Computed values

| Formula | Method | Remark | Energy barrier measured from the isolated adsorbed reactants [eV] |
|---|---|---|---|
| the reaction CH2CHO* + O* → CH2CO* + OH* on Ru(0001) | optB88-vdW//rev-vdW-DF2 | the same calculation in rev-vdW-DF2 missed its lab check | 1.44 |